Simulation summary

[HSE06 hybrid DFT] GeSSe, sheet (remark: doubtful): ionization energy = 6.30 eV